compound & space group & system & theory & result \\
\hline
MgPtAl & P6$_3$/mmc, #194 & - & WC+SOC & density of states within about 0.4 eV of the Fermi level 0.315 states/eV per atom \\
RbCN & R3m, #160 & - & HSE06 & median energy of the optical transitions 12.19 eV \\
Ta$_4$MnP & P4/mcc, #124 & - & MS0 & density of states within about 0.4 eV of the Fermi level 0.920 states/eV per atom \\
Pb2Bi2S5 & - & sheet, two layers, turned 180°, S over a deeper S & r2SCAN+rVV10 & electron affinity 5.23 eV \\